Computed values

Compound, Case, Functional, Remark, log10(r(Ru(0001))/r(chlorinated HfO2)) at 150 °C, log10(r(Ru(0001))/r(chlorinated HfO2)) at 250 °C, log10(r(Ru(0001))/r(chlorinated HfO2)) at 350 °C
"bare Ru(0001) versus chlorinated monoclinic HfO2(-111), with 2.3 terminal Cl and 6.9 bridging Cl per nm²", "initial uptake of tricarbonyl(2,3-dimethylbutadiene)ruthenium with no inhibitor, precursor supplied at 10 Pa", transition-state theory on rev-vdW-DF2//r²SCAN+rVV10 (no better than guessing on published processes), "this method missed its lab check on sticking probabilities; first steps on ideal surfaces, not a film's selectivity; this approach missed its lab check on selectivity; uptake on Ru(0001) may be too high", 19.1, 16.2, 14.3